{"formula": "Si", "case": "point defect Cu_i, charge 0, spin 1/2, about Td symmetry, nucleus: Si with 4 Si at 2.36 Å, 4.69 Å from the atom with the most spin, mean of 4 alike", "xc": "DD-PBE0 on HSE06 geometries", "remark": "probably depends on the cell's size", "Voronoi atomic spin population ρ [electrons]": 0.004}
{"formula": "GaN", "case": "Mn_Ga–P_N pair, charge 0, spin 2, about C3v symmetry, nucleus: Ga with 4 N at 1.93 to 1.98 Å, 2.86 Å from the atom with the most spin, mean of 3 alike", "xc": "r2SCAN on HSE06 geometries", "Voronoi atomic spin population ρ [electrons]": 0.004}
{"formula": "β-Ga2O3", "case": "S_O–S_O pair, charge +1, spin 1/2, on the O site with 3 Ga at a mean 1.91 Å and the O site with 3 Ga at a mean 1.91 Å, about Ci symmetry, nucleus: Ga with 4 O at 1.83 to 1.86 Å, 4.77 Å from the atom with the most spin, mean of 2 alike", "xc": "DD-PBE0 on HSE06 geometries", "remark": "this charge is never the stable one", "Voronoi atomic spin population ρ [electrons]": 0.002}
{"formula": "4H-SiC", "case": "arsenic-on-silicon substitution adjacent to a vanadium-on-silicon substitution, 4H polytype, charge 0, spin 1, on the hexagonal site of Si and the quasi-cubic site of Si, about Cs symmetry, nucleus: Si with 4 C at 1.84 to 1.90 Å, 3.09 Å from the atom with the most spin, mean of 2 alike", "xc": "HSE06", "Voronoi atomic spin population ρ [electrons]": 0.009, "local s-channel spin population (PAW-sphere projection) [electrons]": 0.003, "net p-electron spin within the atom's projector augmented-wave sphere [electrons]": 0.004, "d-orbital spin population in the atom's PAW sphere [electrons]": -0.001}
{"formula": "alpha-quartz SiO2", "case": "point defect Hg_Si, charge +1, spin 3/2, about C1 symmetry, nucleus: Si with 4 O at 1.60 to 1.67 Å, 1.67 Å from the atom with the most spin", "xc": "PBEsol on HSE06 geometries", "remark": "a lower, rearranged state exists; the ground state is unsure", "Voronoi atomic spin population ρ [electrons]": -0.002}
{"formula": "beta-Si3N4", "case": "Si_N–Ti_Si pair, charge 0, spin 1/2, on the N site with 3 Si at a mean 1.73 Å, about Cs symmetry, nucleus: Si with 4 N at 1.72 to 1.73 Å, 3.53 Å from the atom with the most spin, mean of 2 alike", "xc": "DD-PBE0 on HSE06 geometries", "Voronoi atomic spin population ρ [electrons]": 0.004}
{"formula": "zinc-blende SiGe", "case": "point defect Pd_Si, an ordered alloy, charge +1, spin 1/2, about C3v symmetry, nucleus: Si with 4 Ge at 2.40 Å, 5.99 Å from the atom with the most spin, mean of 3 alike", "xc": "DD-PBE0 on HSE06 geometries", "remark": "sensitive to the k-mesh", "Voronoi atomic spin population ρ [electrons]": 0.015}
{"formula": "θ-Al2O3", "case": "Si_Al–Si_Al pair, charge -1, spin 1/2, on the Al site with 4 O at a mean 1.77 Å and the Al site with 6 O at a mean 1.93 Å, about Cs symmetry, nucleus: Si with 3 O at 1.67 to 1.70 Å and 1 Si at 2.23 Å, part of the defect and with the most spin", "xc": "PBEsol on HSE06 geometries", "remark": "this charge is never the stable one", "Voronoi atomic spin population ρ [electrons]": 0.215}
{"formula": "m-HfO2", "case": "N_O–Cu_i pair, charge -1, spin 1/2, on the O site with 4 Hf at a mean 2.20 Å, about C1 symmetry, nucleus: Hf with 7 O at 2.07 to 2.29 Å and 1 Cu at 2.68 Å, 2.68 Å from the atom with the most spin", "xc": "r2SCAN on HSE06 geometries", "remark": "this charge is never the stable one", "Voronoi atomic spin population ρ [electrons]": 0.159}
{"formula": "HfSiO4", "sg": "I41/amd", "case": "P on Si's site next to Ti on Hf's site, charge 0, spin 1/2, about C2v symmetry, nucleus: Si with 4 O at 1.63 Å, 3.5 Å from the atom with the most spin, mean of 2 alike", "xc": "r2SCAN on HSE06 geometries", "Voronoi atomic spin population ρ [electrons]": 0.001}
{"formula": "hexagonal La2O3", "sg": "P-3m1, No. 164", "case": "Hf_La–H_i pair, charge -1, spin 1/2, about Cs symmetry, nucleus: La with 7 O at 2.36 to 2.84 Å, 3.86 Å from the atom with the most spin", "xc": "HSE06", "remark": "a lower, rearranged state exists; the cell is far too small for this state", "Voronoi atomic spin population ρ [electrons]": 0.061, "net p-electron spin within the atom's projector augmented-wave sphere [electrons]": 0.002, "d-orbital spin population in the atom's PAW sphere [electrons]": 0.024, "f-electron spin density integrated over the atomic PAW sphere [electrons]": 0.008}
{"formula": "zinc-blende InP", "sg": "F-43m", "case": "Na on In's site, charge -1, spin 1/2, about C3v symmetry, nucleus: In with 4 P at 2.50 to 2.58 Å, 5.17 Å from the atom with the most spin, mean of 6 alike", "xc": "PBEsol on HSE06 geometries", "Voronoi atomic spin population ρ [electrons]": 0.000}
{"formula": "ZnO", "case": "Ag_Zn–Va_Zn pair, charge -2, spin 1/2, about Cs symmetry, nucleus: O with 2 Zn at 1.89 Å and 1 Ag at 1.97 Å, 1.97 Å from the atom with the most spin", "xc": "r2SCAN on HSE06 geometries", "Voronoi atomic spin population ρ [electrons]": 0.246}
{"formula": "cubic diamond (C)", "case": "Be_C–Be_C pair, charge 0, spin 1, about C3v symmetry, nucleus: C with 3 C at 1.50 to 1.57 Å and 1 Be at 1.60 Å, 2.99 Å from the atom with the most spin, mean of 3 alike", "xc": "r2SCAN on HSE06 geometries", "Voronoi atomic spin population ρ [electrons]": 0.073}
{"formula": "rutile SnO2", "sg": "P42/mnm, No. 136", "case": "point defect Au_Sn, charge -1, spin 1, about D2h symmetry, nucleus: Sn with 6 O at 2.02 to 2.08 Å, 3.2 Å from the atom with the most spin, mean of 2 alike", "xc": "PBEsol on HSE06 geometries", "remark": "the ground state is unsure", "Voronoi atomic spin population ρ [electrons]": 0.004}
{"formula": "MgO", "sg": "Fm-3m", "case": "Cr on Mg's site, charge 0, spin 2, about D4h symmetry, nucleus: Cr with 6 O at 2.07 to 2.20 Å, part of the defect and with the most spin", "xc": "DD-PBE0 on HSE06 geometries", "Voronoi atomic spin population ρ [electrons]": 3.678}
{"formula": "HfZrO4", "sg": "Pc, No. 7", "case": "La_Zr–Y_Hf pair, polar orthorhombic phase, Hf and Zr in alternate (001) planes, charge -1, spin 1/2, about C1 symmetry, nucleus: Y with 7 O at 2.19 to 2.31 Å, part of the defect, 4.5 Å from the atom with the most spin", "xc": "HSE06", "remark": "this charge is never the stable one", "Voronoi atomic spin population ρ [electrons]": 0.000}
{"formula": "AlN", "case": "Ti_Al–Y_Al pair, charge -1, spin 1, about Cs symmetry, nucleus: Ti with 5 N at 2.04 to 2.69 Å, part of the defect and with the most spin", "xc": "HSE06", "Voronoi atomic spin population ρ [electrons]": 1.510, "local s-channel spin population (PAW-sphere projection) [electrons]": 0.011, "net p-electron spin within the atom's projector augmented-wave sphere [electrons]": 0.011, "d-orbital spin population in the atom's PAW sphere [electrons]": 1.375}
{"formula": "GaAs", "case": "B_Ga–Ga_As pair, charge +1, spin 1/2, about Cs symmetry, nucleus: Ga with 4 As at 2.45 to 2.47 Å, 6.24 Å from the atom with the most spin, mean of 2 alike", "xc": "DD-PBE0 on HSE06 geometries", "remark": "probably depends on the cell's size", "Voronoi atomic spin population ρ [electrons]": 0.018}
{"formula": "baddeleyite (ZrO2)", "case": "Ta_Zr–Y_Zr pair, charge -1, spin 1/2, about C1 symmetry, nucleus: Ta with 7 O at 2.01 to 2.24 Å, part of the defect and with the most spin", "xc": "PBEsol on HSE06 geometries", "Voronoi atomic spin population ρ [electrons]": 0.469}
{"formula": "c-In2O3", "case": "N_O–Ti_In pair, charge +3, spin 1/2, on the In site with 6 O at a mean 2.19 Å, about C1 symmetry, nucleus: Ti with 5 O at 1.94 to 2.00 Å and 1 N at 1.97 Å, part of the defect, 1.97 Å from the atom with the most spin", "xc": "r2SCAN on HSE06 geometries", "Voronoi atomic spin population ρ [electrons]": -0.022}
{"formula": "GaP", "case": "point defect Au_Ga, charge -1, spin 1/2, about Cs symmetry, nucleus: P with 4 Ga at 2.36 to 2.38 Å, 3.85 Å from the atom with the most spin, mean of 2 alike", "xc": "r2SCAN on HSE06 geometries", "Voronoi atomic spin population ρ [electrons]": 0.034}